Calculated properties

Within rev-vdW-DF2, the reaction O3* → O2* + O* on Rh(111) precovered with 9.9 O per nm² (1.01 nm² cell) (remark: this method missed its lab check on clean surfaces' barriers; the saddle has no imaginary mode on a rigid slab; the layer rearranges into a higher form than its reference, and a lower one may exist; the search may have missed a lower arrangement of the layer) is found to have an apparent activation energy relative to the gas-phase reactant of -1.01 eV. Within RPBE//rev-vdW-DF2, the reaction HCOOH* → HCO* + OH* on Ru(0001) precovered with 1.9 (Cp) per nm² (1.59 nm² cell) (remark: any barrier to entering the layer is left out; a reactant or product has no intact minimum) is found to have an apparent activation energy relative to the gas-phase reactant of 0.49 eV. the elementary step *SiI<sub>3</sub>N(C(CH<sub>3</sub>)(NCH(CH<sub>3</sub>)<sub>2</sub>))(CH(CH<sub>3</sub>)<sub>2</sub>) → *iPr-amd + *SiI<sub>3</sub> on CoSi(100) (Co/Si-terminated) (iPr-amd: N,N'-diisopropylacetamidinate) was studied in optB88-vdW//rev-vdW-DF2 (remark: the same calculation in rev-vdW-DF2 missed its lab check; only an estimate, as no saddle converged), where its apparent activation energy relative to the gas-phase reactant equals -0.72 eV. Within rev-vdW-DF2, HCOOH* → HCO* + OH* on Mo(110) precovered with 5.3 Br atoms/nm² (1.12 nm² cell) (remark: this method missed its lab check on clean surfaces' barriers; the layer rearranges into a higher form than its reference, and a lower one may exist; any barrier to entering the layer is left out) is found to have an apparent activation energy relative to the gas-phase reactant of -0.78 eV. Si<sub>2</sub>H<sub>6</sub>* → SiH<sub>3</sub>SiH<sub>2</sub>* + H* on the Si-terminated tetragonal WSi<sub>2</sub>(112) surface was studied in RPBE//rev-vdW-DF2, where its apparent activation energy relative to the gas-phase reactant equals 0.61 eV. the reaction Al(C2H5)3* → Al(C2H5)2* + C2H5* on Al-terminated θ-CuAl2(001) precovered with 6.2 C2H5 per nm² (1.46 nm² cell) was studied in RPBE//rev-vdW-DF2 (remark: the surface itself rearranges; the layer rearranges into a higher form than its reference, and a lower one may exist), where its apparent activation energy relative to the gas-phase reactant equals 4.82 eV. Within rev-vdW-DF2, the reaction AlH2(Cp)* → AlH2* + (Cp)* on Al/Ir-terminated IrAl(110) (remark: this method missed its lab check; the barrier may be far too high, as the path may not begin at the reactant's lowest pose) is found to have an apparent activation energy relative to the gas-phase reactant of -2.44 eV. the splitting of adsorbed O<sub>2</sub> into 2 adsorbed oxygen atoms on the iridium (111) surface carrying 2.9 CH<sub>2</sub>CHCH<sub>2</sub> species per square nanometer (1.03 nm² cell) was studied in rev-vdW-DF2 (remark: this method missed its lab check on clean surfaces' barriers; any barrier to entering the layer is left out), where its apparent activation energy relative to the gas-phase reactant equals -1.76 eV. Si<sub>3</sub>H<sub>8</sub>* dissociation to SiH<sub>3</sub>SiHSiH<sub>3</sub>* + H* on Si-terminated PtSi(011) (cell axes ordered b < a < c) was studied in RPBE//rev-vdW-DF2, where its apparent activation energy relative to the gas-phase reactant equals 0.48 eV. Within optB88-vdW//rev-vdW-DF2, the reaction Si2H6* → 2 SiH3* on Si-terminated C54-TiSi2(111) precovered with 4.4 CH3CH(CH3)O per nm² (1.36 nm² cell) (remark: the same calculation in rev-vdW-DF2 missed its lab check on clean surfaces' barriers; the layer has a lower arrangement that the search missed; the surface itself rearranges; counts from the reactant's rearranged layer; the top may be too high, as its layer is in a higher form than the reactant's; the search may have missed a lower arrangement of the layer; only an estimate, as no saddle converged) is found to have an apparent activation energy relative to the gas-phase reactant of 1.30 eV. Within RPBE//rev-vdW-DF2, the surface reaction SiH<sub>3</sub>N(CH<sub>3</sub>)<sub>2</sub>(ads) → SiH<sub>2</sub>N(CH<sub>3</sub>)<sub>2</sub>(ads) + H(ads) on Ni/Si-terminated NiSi(111) with 2.6 Si adatoms per nm² (1.16 nm² cell) (remark: the saddle is mainly another motion than the bond's breaking) is found to have an apparent activation energy relative to the gas-phase reactant of 0.63 eV. Within optB88-vdW//rev-vdW-DF2, AlI<sub>3</sub>(ads) → AlI<sub>2</sub>(ads) + I(ads) on CoAl(110) with mixed Al/Co termination (remark: the same calculation in rev-vdW-DF2 missed its lab check; it probably has a faster way to split) is found to have an apparent activation energy relative to the gas-phase reactant of -3.27 eV. Within rev-vdW-DF2, the dissociation of adsorbed SiH<sub>3</sub>N(CH<sub>3</sub>)<sub>2</sub> into adsorbed SiH<sub>2</sub>N(CH<sub>3</sub>)<sub>2</sub> and H on O-covered, Si-terminated tetragonal MoSi<sub>2</sub>(112) (12.1 O nm⁻²) (1.24 nm² cell) (remark: this method missed its lab check on clean surfaces' barriers; the layer has a lower arrangement that the search missed; the surface itself rearranges; may include a further rebuilding of the surface; any barrier to entering the layer is left out) is found to have an apparent activation energy relative to the gas-phase reactant of -0.06 eV. the dissociation of adsorbed MoCl<sub>5</sub> into adsorbed MoCl<sub>4</sub> and Cl on the I-covered, Si-terminated Mo<sub>3</sub>Si(110) surface (5.2 I nm⁻²) (1.35 nm² cell) was studied in r2SCAN+rVV10//rev-vdW-DF2 (remark: the same calculation in rev-vdW-DF2 missed its lab check on clean surfaces' barriers; any barrier to entering the layer is left out), where its apparent activation energy relative to the gas-phase reactant equals -1.60 eV. the reaction AlH3(N(CH3)3)* → AlH3* + N(CH3)3* on Al/Sc-terminated Al3Sc(111) precovered with 10.3 Sc per nm² (1.16 nm² cell) was studied in RPBE//rev-vdW-DF2 (remark: further bonds break past the saddle), where its apparent activation energy relative to the gas-phase reactant equals -1.36 eV. Within RPBE//rev-vdW-DF2, the elementary step CH<sub>3</sub>CH<sub>2</sub>CH<sub>3</sub>* → CH<sub>3</sub>CHCH<sub>3</sub>* + H* on the Al-terminated (110) surface of γ-TiAl is found to have an apparent activation energy relative to the gas-phase reactant of 1.95 eV. Within RPBE//rev-vdW-DF2, the dissociation of adsorbed CH<sub>3</sub>CH(CH<sub>3</sub>)CH(CH<sub>3</sub>)CH<sub>3</sub> into adsorbed CH<sub>3</sub>CH(CH<sub>3</sub>)C(CH<sub>3</sub>)CH<sub>3</sub> and adsorbed H on the Ru/Si-terminated (110) surface of CsCl-type RuSi (remark: the barrier may be too low, as DFT didn't follow the whole path) is found to have an apparent activation energy relative to the gas-phase reactant of 2.23 eV. the reaction AlH3(N(CH3)3)* → AlH3* + N(CH3)3* on Al/Ni-terminated NiAl(110) precovered with 6.4 Cl per nm² (0.94 nm² cell) was studied in rev-vdW-DF2 (remark: this method missed its lab check on clean surfaces' barriers; the search may have missed a lower arrangement of the layer; only an estimate, as no saddle converged), where its apparent activation energy relative to the gas-phase reactant equals -1.15 eV. the reaction SiHBr3* → SiBr3* + H* on Si-terminated TaSi2(10-12) was studied in RPBE//rev-vdW-DF2 (remark: the saddle is mainly another motion than the bond's breaking), where its apparent activation energy relative to the gas-phase reactant equals 0.44 eV. Within rev-vdW-DF2, the reaction Al(CH3CH(CH2)CH3)I2* → Al(CH3CH(CH2)CH3)I* + I* on Al-terminated Al3Ti(110) (remark: this method missed its lab check) is found to have an apparent activation energy relative to the gas-phase reactant of -2.10 eV.